Computed values

1. zinc blende ZnTe, +0.8% [111] uniaxial strain: LDA energy difference ΔE with respect to the unstrained lattice 0.398 meV/atom, longitudinal stress in uniaxial tension (+) or compression (−) 0.571 GPa
2. InAl3SbAs3 in P3m1, +1.5% biaxial strain in the (10-10) plane: LDA energy difference ΔE with respect to the unstrained lattice 4.345 meV/atom, average of the two in-plane principal stresses (tension taken as positive) 1.915 GPa
3. cinnabar (HgS) in P3₂21, -0.75% [0001] uniaxial strain: r2SCAN+rVV10 energy difference ΔE with respect to the unstrained lattice 0.189 meV/atom, longitudinal stress in uniaxial tension (+) or compression (−) -0.286 GPa
4. ordered Sr₀.₅Ca₀.₅GeSe₂ in P2/m, (001) plane strained biaxially by -1.2%: PBEsol energy difference ΔE with respect to the unstrained lattice 1.908 meV/atom, average of the two in-plane principal stresses (tension taken as positive) -1.041 GPa
5. TaZrScO₆ in P4₂nm, (001) plane strained biaxially by +2.4%: PBEsol energy difference ΔE with respect to the unstrained lattice 14.61 meV/atom, average of the two in-plane principal stresses (tension taken as positive) 7.818 GPa
6. ordered SnS₁.₅Se₀.₅ in P1̄, (100)-plane biaxial strain: +1.6%, cell clamped out of plane: r2SCAN+D3(BJ) energy difference ΔE with respect to the unstrained lattice 5.910 meV/atom, average of the two in-plane principal stresses (tension taken as positive) 2.356 GPa
7. AlMn₃Cr₂ in P4/mmm, (001)-plane biaxial strain: +3%, cell clamped out of plane: MACE-MPA-0 (machine-learned potential) energy difference ΔE with respect to the unstrained lattice 21.28 meV/atom, average of the two in-plane principal stresses (tension taken as positive) 8.875 GPa
8. Ni2GeO4 in Fd-3m, +2% biaxial strain in the (001) plane: rigid-ion Morse (force field) energy difference ΔE with respect to the unstrained lattice 6.566 meV/atom, average of the two in-plane principal stresses (tension taken as positive) 5.009 GPa